Computed values

Formula & Space group & Functional & Result \\
\hline
orthorhombic BiMn$_2$Se$_4$ & Cmcm & r²SCAN & occupied Se 4p band centre relative to E$_F$ -3.06 eV \\
GdNiBC & P4/nmm & r²SCAN & occupied B 2p band centre relative to E$_F$ -4.55 eV; n(C 2p) per atom summed over filled states 3.2; occupied C 2p band centre relative to E$_F$ -2.77 eV \\
rock salt thorium monoantimonide & - & r²SCAN+rVV10 & occupied Sb 5p band centre relative to E$_F$ -3.04 eV \\
monoclinic C$_3$Mo$_2$P$_3$Zr$_4$ & C2/c & r²SCAN & occupied P 3p band centre relative to E$_F$ -3.64 eV \\
monoclinic GeHgSe & P2$_1$/m & r²SCAN+rVV10 & occupied Se 4p band centre relative to E$_F$ -3.65 eV \\
AgGe3Te4 & Pm & r²SCAN+rVV10 & occupied Te 5s band centre relative to E$_F$ -11.34 eV; n(Te 5p) per atom summed over filled states 4.2; occupied Te 5p band centre relative to E$_F$ -2.98 eV \\
monoclinic CrCuInTe$_3$ & P2$_1$/m & r²SCAN+rVV10 & occupied Cr 3d band centre relative to E$_F$ -2.19 eV; n(Te 5s) per atom summed over filled states 1.8; occupied Te 5s band centre relative to E$_F$ -11.40 eV; n(Te 5p) per atom summed over filled states 4.4; occupied Te 5p band centre relative to E$_F$ -2.96 eV \\
monoclinic C$_2$S$_3$SeY$_6$ & C2/m & r²SCAN & occupied S 3p band centre relative to E$_F$ -4.79 eV \\
tetragonal AlMoSb & I4mm & r²SCAN & occupied Sb 5p band centre relative to E$_F$ -4.69 eV \\
tetragonal AgAlAu$_2$Te$_4$ & I$\bar{4}$2m & r²SCAN+rVV10 & occupied Te 5s band centre relative to E$_F$ -11.57 eV; n(Te 5p) per atom summed over filled states 4.4; occupied Te 5p band centre relative to E$_F$ -3.00 eV \\
InSb2Se & P21/m & r²SCAN+rVV10 & occupied Sb 5p band centre relative to E$_F$ -3.11 eV; n(Se 4p) per atom summed over filled states 4.5; occupied Se 4p band centre relative to E$_F$ -3.04 eV \\
FrYbCuS3 & Cmcm & r²SCAN+rVV10 & occupied S 3p band centre relative to E$_F$ -2.21 eV \\
monoclinic Cr$_3$PbS$_5$ & C2/m & r²SCAN & occupied S 3p band centre relative to E$_F$ -4.21 eV \\
rhombohedral MoNb$_3$S$_7$Se & R3m & r²SCAN+rVV10 & occupied S 3p band centre relative to E$_F$ -3.25 eV \\
CaYbAsCl & R3m & r²SCAN+rVV10 & occupied As 4p band centre relative to E$_F$ -2.59 eV; n(Cl 3p) per atom summed over filled states 5.5; occupied Cl 3p band centre relative to E$_F$ -6.92 eV \\
hexagonal C$_2$PSnTi$_4$ & P$\bar{6}$m2 & r²SCAN & occupied C 2p band centre relative to E$_F$ -3.39 eV; n(P 3p) per atom summed over filled states 3.8; occupied P 3p band centre relative to E$_F$ -3.32 eV \\